Simulation summary

[HSE06 hybrid DFT] quartz (silica) (P3₂21), Zr-vacancy pair (Zr_Si–V_Si), charge -1, spin 1/2, about C1 symmetry, nucleus: Si with 4 O at 1.61 Å, 3.26 Å from the atom with the most spin: net spin on the atom (in its Voronoi cell) = 0.000 electrons
[HSE06 on r2SCAN geometries] low-density amorphous structure of InGaZnO₄ at 4.75 grams per cubic centimetre, O atom (bonded to 2 In and 1 Ga; 3.12 Å from the defect) at an O vacancy (charge 0; the missing O was bonded to 1 In, 1 Ga and 1 Zn; nearest metals In at 1.7 Å, Ga at 1.7 Å, Zn at 2.4 Å, Ga at 3.0 Å and Zn at 3.7 Å) (remark: such values missed their lab check; a learned potential made the glass; the sign means little, as η is near 1): quadrupole coupling C_Q of ¹⁷O = -5.10 MHz
[HSE06 on r2SCAN geometries] amorphous InGaZnO_x (In/Ga/Zn molar ratio 2/1/1), O atom (of a hydroxyl; neighbours In at 2.13 Å (which has 5 O), In at 2.13 Å (6 O), In at 2.53 Å (3 O); H at 1.005 Å; 1.0 Å from the defect) at interstitial H (charge -1; as a hydroxyl; nearest metals In at 2.6 Å, In at 2.6 Å, Ga at 2.6 Å, In at 3.0 Å and In at 3.1 Å) (remark: such values missed their lab check; a learned potential made the glass; it may ionize in a larger cell; metals trap two of the electrons, and in HSE06 such forms are almost never as stable as charge +1; includes a lasting rearrangement of the glass): quadrupole coupling C_Q of ¹⁷O = -3.96 MHz, field-gradient asymmetry η = 0.52
[HSE06 hybrid DFT] o-hafnium oxide (Pca2₁), vacancy-vacancy pair (V_Hf–V_O), charge -1, spin 1/2, on the O site with 3 Hf at a mean 2.10 Å, about C1 symmetry, nucleus: O with 3 Hf at 2.03 to 2.14 Å, 2.72 Å from the atom with the most spin (remark: this charge is never the stable one; the electron may be partly the host's own): net p spin on the atom (in its PAW sphere) = 0.014 electrons
[optB88-vdW//rev-vdW-DF2] CH₃CH₂CH₂CH₃_ad → CH₃CH₂CH₂CH₂_ad + H_ad on Al-terminated γ-TiAl (110) (remark: not checked against measurements): reaction energy (each species adsorbed separately) = 0.20 eV
[r2SCAN+rVV10//rev-vdW-DF2] Mo(NH₂)F₄* rearrangement to Mo(HF)(NH)F₃* over Mo/N-terminated β-Mo₂N(001) (remark: this method puts whole depositions too far uphill; may include the slab's own magnetism): reaction energy (each species adsorbed separately) = 1.46 eV
[RPBE-D3//r2SCAN+rVV10] SiH₃(NiPr₂) on non-crystalline Al₂O₃ with 7.2 F per nm², coverage 0.90 × 10¹⁴ cm⁻², molecular state (remark: not checked against measurements; one small patch, and a learned potential made the glass; the surface is metastable, as it has a lower form; a bond of the surface opens): adsorption energy (negative if bound) = -1.19 eV
[DFT (PBEsol)] Cu (copper) (Fm3̄m), step running along the [010] direction on the (100) facet, one atomic layer in height, derived from (501) without reconstruction, steps separated by terraces of width 8.9 Å: lowering of the step energy by relaxation (per period) = 55 meV, number of missing neighbours per period (within 3.03 Å, beyond the terraces') = 2, step period = 3.57 Å, step height = 1.78 Å